Computed values

Crystal; Space group; Case; Theory; Calculated E_g [eV]
NiIn2O4; Fd-3m; -; GGA-PBEsol; 0.00
Ta3VC4; C2/m; C2/m order; GGA-PBEsol; 0.00
CoNiSi2; Pmn2_1; (100) in-plane biaxial strain of +3%; GGA-PBEsol; 0.00
TiSi3Ge4; P-43m; -; GFN1-xTB (tight binding); 0.26
In2GeSiO7; Cm; -1.5% strain applied along the [100] axis; PBE0@PBE; 5.01
lithium titanium silicate; P4/nmm; (001) in-plane biaxial strain of +1.5%, no out-of-plane cell relaxation; GGA-PBE; 3.16
FePtNi2; R-3m; -; r2SCAN+rVV10; 0.00
BaCd2PAs; P4mm; -; HSE; 0.99
InVO4; I41/a; -; r²SCAN; 2.00
Nb2GeAs; P6_3/mmc; -; GGA-PBE; 0.00
InGa2BN4; Cm; -; GGA-PBEsol; 1.11
ordered Sc0.75Al0.25N; R-3m; -; HSE; 1.25